Calculated properties

With HSE06 hybrid DFT, we obtain for a neutral Cu-on-Rh antisite (8-fold site) in Rh3CuAl2 (space group P4/mmm) (24-atom cell) a density of states within about 0.4 eV of the Fermi level of 0.267 states/eV per atom. Calculations on cubic InGa$_{4}$Bi (space group F$\bar{4}$3m) with PBEsol+D3(BJ) yield a density of states within about 0.4 eV of the Fermi level of 0.463 states/eV per atom. Calculations on a neutral Nb vacancy in Nb2PtGa3 (space group P63/mmc) (36-atom cell) with r2SCAN+rVV10 yield a density of states within about 0.4 eV of the Fermi level of 0.403 states/eV per atom. Calculations on a neutral C interstitial in Fe7B3 (space group P63mc) (40-atom cell) with HSE06 hybrid DFT yield a density of states within about 0.4 eV of the Fermi level of 0.242 states/eV per atom, a spin polarisation near the Fermi level of -19.25 %, a net spin moment of the cell of 69.59 μB and a largest spin moment on one atom of 2.921 μB. Calculations on nickel-site aluminum (site 1 of 4) in tetragonal Fe$_{2}$PtNi$_{2}$ (space group P4mm) (25% Al) with DFT-LDA yield a density of states within about 0.4 eV of the Fermi level of 1.025 states/eV per atom, a spin polarisation near the Fermi level of -33.92 %, a net spin moment of the cell of 11.77 μB and a largest spin moment on one atom of 2.628 μB. With HSE06 hybrid DFT, we obtain for neutral antisite rhodium on the phosphorus sublattice (next to 3 Rh) in trigonal La$_{2}$RhPtP$_{2}$ (space group P3m1) (54-atom cell) a density of states within about 0.4 eV of the Fermi level of 0.307 states/eV per atom. Calculations on monoclinic Co$_{3}$Si$_{3}$Ge (space group Cm) with r2SCAN meta-GGA yield a density of states within about 0.4 eV of the Fermi level of 0.702 states/eV per atom. With r2SCAN meta-GGA, we obtain for neutral antisite germanium on the lead sublattice in orthorhombic Sr$_{2}$PbGe$_{2}$ (space group Cmmm) (30-atom cell) a density of states within about 0.4 eV of the Fermi level of 0.351 states/eV per atom.